{"formula": "Ag15ScInP15N32", "sg": "I-4", "xc": "r2SCANh", "atomic volume [Å3/atom]": 11.2}
{"formula": "K3O4V(110) surface", "sg": "P213", "xc": "r2SCAN", "ionization potential [eV]": 5.34}
{"formula": "S3ScY", "sg": "Cmcm", "xc": "r2SCAN", "formation enthalpy [eV per atom]": -2.30}
{"formula": "Cu3S3Y", "sg": "R-3", "xc": "r2SCAN", "formation enthalpy [eV per atom]": -1.02}
{"formula": "Ga2Ge2O7(132) surface", "sg": "C2/m", "xc": "r2SCAN", "ionization potential [eV]": 7.29}
{"formula": "LaYRu4Si4", "sg": "P4/nmm", "xc": "r2SCAN", "G-modulus [GPa]": 83, "elastic modulus [GPa]": 207}
{"formula": "N3NaTi2(01-13) surface", "sg": "P-3m1", "xc": "r2SCAN", "surface energy σ [J m-2]": 1.19}
{"formula": "AuCa2ClO2", "sg": "R-3m", "xc": "r2SCAN", "ρ [g/cm^3]": 5.05, "decomposition energy (negative if stable) [meV atom⁻¹]": 0, "cohesive energy [eV per atom]": 4.79}
{"formula": "Fe6InNPt", "sg": "I-4m2", "xc": "r2SCAN", "atomic volume [Å3/atom]": 12.6}
{"formula": "In2NaPt", "sg": "Fm-3m", "xc": "r2SCAN+rVV10", "formation enthalpy [eV per atom]": -0.41}
{"formula": "B2CTh(0001) surface", "sg": "R-3m", "xc": "r2SCAN", "work function Φ [eV]": 2.86}
{"formula": "O7P2Sn", "sg": "P212121", "xc": "r2SCAN+rVV10", "magnetic moment per atom [μB per atom]": 0.00}